DFT results

Crystal  System  Theory  Remark  Arrhenius activation energy Ea,des for desorption of the intact molecule, T = 250 °C [eV]  log10 of the attempt frequency for molecular desorption in s⁻¹ at 250 °C  log10 k_des (k_des in s⁻¹) for desorption of the intact molecule at 150 °C  log10 k_des (k_des in s⁻¹) for desorption of the intact molecule at 250 °C
hydroxyl-covered (-111) face of monoclinic-phase HfO2 with 2.3 singly coordinated and 2.3 bridging OH species per nm²  HfCl4 adsorbed on a full inhibitor layer of aniline (bound by aniline + OH* → C6H6N* + H2O; 4.6 per nm²), less one molecule per cell,, simulation cell cross-section 1.31 nm²  transition-state theory on r2SCAN+rVV10  not checked against measurements; with estimated vibrations  0.59  18.4  11.4  12.7